Compound  Method  Remark  Result
isolated Al adatom on Al(111) with 0.25 ML of Mg substituted into the surface layer  transition-state theory on RPBE with r²SCAN+rVV10's prefactor  not checked against measurements; the added element's arrangement is assumed  site-to-site jump frequency per path along the easiest direction at 25 °C 190 s⁻¹; site-to-site jump frequency per path along the easiest direction at 100 °C 28000 s⁻¹; site-to-site jump frequency per path along the easiest direction at 250 °C 7.9e+06 s⁻¹; site-to-site jump frequency per path along the easiest direction at 400 °C 1.8e+08 s⁻¹
single In adatom on clean MgO(100)  transition-state theory on PBEsol with r²SCAN+rVV10's prefactor  the same calculation in r2SCAN+rVV10 missed its lab check on barriers; only a scale, as the barrier is under 3 kT  site-to-site jump frequency per path along the easiest direction at 25 °C 3.8e+11 s⁻¹; site-to-site jump frequency per path along the easiest direction at 100 °C 4.4e+11 s⁻¹; site-to-site jump frequency per path along the easiest direction at 250 °C 5.2e+11 s⁻¹; site-to-site jump frequency per path along the easiest direction at 400 °C 5.8e+11 s⁻¹
isolated Mo atom adsorbed on 1L-WSe2 at +1.5% biaxial strain  transition-state theory on r²SCAN+rVV10  this method missed its lab check on barriers; only a scale, as the barrier is under 3 kT  site-to-site jump frequency per path along the easiest direction at 100 °C 1.4e+11 s⁻¹; site-to-site jump frequency per path along the easiest direction at 250 °C 2.8e+11 s⁻¹; site-to-site jump frequency per path along the easiest direction at 400 °C 4.2e+11 s⁻¹
lone Ga ad-atom on W(100)  transition-state theory on r²SCAN+rVV10  this method missed its lab check on barriers; the slab's magnetism may be an artefact  site-to-site jump frequency per path along the easiest direction at 25 °C 5.5e-10 s⁻¹; site-to-site jump frequency per path along the easiest direction at 100 °C 1.4e-05 s⁻¹; site-to-site jump frequency per path along the easiest direction at 250 °C 1.6 s⁻¹; site-to-site jump frequency per path along the easiest direction at 400 °C 980 s⁻¹
Ag_1 on monolayer MoSe2  transition-state theory on PBEsol with r²SCAN+rVV10's prefactor  the same calculation in r2SCAN+rVV10 missed its lab check on barriers; only a scale, as the barrier is under 3 kT  site-to-site jump frequency per path along the easiest direction at 100 °C 6.8e+10 s⁻¹; site-to-site jump frequency per path along the easiest direction at 250 °C 1.4e+11 s⁻¹; site-to-site jump frequency per path along the easiest direction at 400 °C 2.2e+11 s⁻¹
single tungsten adatom on Ru(0001) whose surface layer is a quarter Zn  transition-state theory on PBEsol  not checked against measurements; the added element's arrangement is assumed  site-to-site jump frequency per path along the easiest direction at 25 °C 8e-19 s⁻¹; site-to-site jump frequency per path along the easiest direction at 100 °C 1.1e-12 s⁻¹; site-to-site jump frequency per path along the easiest direction at 250 °C 1.1e-05 s⁻¹; site-to-site jump frequency per path along the easiest direction at 400 °C 0.084 s⁻¹
individual Au adatom on Co(0001) at +3% (tensile) in-plane biaxial strain  transition-state theory on RPBE  not checked against measurements; only a scale, as the barrier is under 3 kT  site-to-site jump frequency per path along the easiest direction at 100 °C 7.4e+10 s⁻¹; site-to-site jump frequency per path along the easiest direction at 250 °C 1.6e+11 s⁻¹; site-to-site jump frequency per path along the easiest direction at 400 °C 2.4e+11 s⁻¹
lone Ni ad-atom on Mg(0001)  transition-state theory on PBEsol with r²SCAN+rVV10's prefactor  the same calculation in r2SCAN+rVV10 missed its lab check on barriers; the adatom is metastable, as it's lower once it enters or rearranges the surface; only a scale, as the barrier is under 3 kT  site-to-site jump frequency per path along the easiest direction at 250 °C 2.6e+11 s⁻¹; site-to-site jump frequency per path along the easiest direction at 400 °C 4.3e+11 s⁻¹
individual Ni adatom on Ta(110) at +3% (tensile) in-plane biaxial strain  transition-state theory on r²SCAN+rVV10  not checked against measurements; the program warned about an electronic state  site-to-site jump frequency per path along the easiest direction at 25 °C 1600 s⁻¹; site-to-site jump frequency per path along the easiest direction at 100 °C 110000 s⁻¹; site-to-site jump frequency per path along the easiest direction at 250 °C 1.2e+07 s⁻¹; site-to-site jump frequency per path along the easiest direction at 400 °C 1.7e+08 s⁻¹
a single Nb adatom on monolayer WS2  transition-state theory on r²SCAN+rVV10  this method missed its lab check on barriers; the adatom is metastable, as it's lower once it enters or rearranges the surface  site-to-site jump frequency per path along the easiest direction at 25 °C 2000 s⁻¹; site-to-site jump frequency per path along the easiest direction at 100 °C 180000 s⁻¹; site-to-site jump frequency per path along the easiest direction at 250 °C 3.2e+07 s⁻¹; site-to-site jump frequency per path along the easiest direction at 400 °C 5.5e+08 s⁻¹
a single Na adatom on bare NiSi(010), in the setting Pnma, whose b is the shortest axis  transition-state theory on RPBE with r²SCAN+rVV10's prefactor  the same calculation in r2SCAN+rVV10 missed its lab check on barriers; the thin slab distorts; the surface is metastable, as it has a lower form  site-to-site jump frequency per path along the easiest direction at 25 °C 2.9e+09 s⁻¹; site-to-site jump frequency per path along the easiest direction at 100 °C 1.1e+10 s⁻¹; site-to-site jump frequency per path along the easiest direction at 250 °C 5.1e+10 s⁻¹
single Ti adatom on monolayer h-BN  transition-state theory on HSE06//r²SCAN+rVV10 with r²SCAN+rVV10's prefactor  the same calculation in r2SCAN+rVV10 missed its lab check on barriers; only a scale, as the barrier is under 3 kT  site-to-site jump frequency per path along the easiest direction at 400 °C 3.2e+11 s⁻¹
isolated Ga atom on H–Si(111) with one H bonded to every outermost Si atom  transition-state theory on r²SCAN+rVV10  this method missed its lab check on barriers; may depend on the cell and k-mesh; only a scale, as the barrier is under 3 kT  site-to-site jump frequency per path along the easiest direction at 100 °C 1.4e+11 s⁻¹; site-to-site jump frequency per path along the easiest direction at 250 °C 2.9e+11 s⁻¹; site-to-site jump frequency per path along the easiest direction at 400 °C 4.3e+11 s⁻¹
a single Mn adatom on Re(0001)  transition-state theory on r²SCAN+rVV10  this method missed its lab check on barriers; only a scale, as the barrier is under 3 kT  site-to-site jump frequency per path along the easiest direction at 250 °C 1.5e+11 s⁻¹; site-to-site jump frequency per path along the easiest direction at 400 °C 2.6e+11 s⁻¹
Nb on 1L 1T-SnS2 (one adsorbed atom)  transition-state theory on HSE06//r²SCAN+rVV10 with r²SCAN+rVV10's prefactor  the same calculation in r2SCAN+rVV10 missed its lab check on barriers  site-to-site jump frequency per path along the easiest direction at 25 °C 3.2e-07 s⁻¹; site-to-site jump frequency per path along the easiest direction at 100 °C 0.0025 s⁻¹; site-to-site jump frequency per path along the easiest direction at 250 °C 68 s⁻¹; site-to-site jump frequency per path along the easiest direction at 400 °C 20000 s⁻¹
lone Fe ad-atom on Ir(111)  transition-state theory on PBEsol with r²SCAN+rVV10's prefactor  the same calculation in r2SCAN+rVV10 missed its lab check on barriers  site-to-site jump frequency per path along the easiest direction at 25 °C 5.8e+07 s⁻¹; site-to-site jump frequency per path along the easiest direction at 100 °C 5.1e+08 s⁻¹; site-to-site jump frequency per path along the easiest direction at 250 °C 6.2e+09 s⁻¹; site-to-site jump frequency per path along the easiest direction at 400 °C 2.5e+10 s⁻¹